Computed values

Within r2SCAN+U with independent particles and r2SCAN+U's gap, TiTaO$_4$ (I4$_1$md) is found to have an electronic permittivity by independent particles of 5.53, an absorption coefficient at 589 nm of 5.88 per μm and a limiting solar efficiency of a film 50 nm thick of 6.3 %. Within r2SCAN+U with independent particles and r2SCAN+U's gap, trirutile Ta$_2$VO$_6$ is found to have an electronic permittivity by independent particles of 6.84, an absorption coefficient at 589 nm of 22.98 per μm and a limiting solar efficiency of a film 30 nm thick of 10.2 %. Within r2SCAN+U with independent particles and r2SCAN+U's gap, Fe$_{17}$O$_{18}$ (P-1) is found to have an electronic permittivity by independent particles of 5.42, an absorption coefficient at 589 nm of 0.42 per μm and a limiting solar efficiency of a film 30 nm thick of 5.3 %. Within r2SCAN+U with independent particles and r2SCAN+U's gap, Cu3Co3Te2O12 (R-3) is found to have an electronic permittivity by independent particles of 4.83, an absorption coefficient at 589 nm of 3.83 per μm and a limiting solar efficiency of a film 30 nm thick of 6.0 %.